Calculated properties

Formula; Symmetry; System; Theory; Dilatation ΔV/V [%]
rhombohedral Bi; R-3m; at 1 GPa; PBEsol; -2.400
D022 niobium trialuminide; -; at p = 15 GPa; PBEsol; -8.910